Computed values

triclinic In4Al2As5P (No. 1) was studied in PBE, where its empirically estimated Vickers hardness equals 4.637 GPa, its polycrystalline P-wave velocity equals 4.527 km s⁻¹, its S-wave velocity of the polycrystalline material equals 2.544 km s⁻¹ and its Debye temperature from elastic constants equals 281.6 K.
In2TeSe (Pmn21) was studied in HSE06@PBE, where its calculated largest eigenvalue gap in the neighborhood of the Fermi level equals 0.897 eV and its calculated E_gap (HOMO-LUMO) equals 0.897 eV.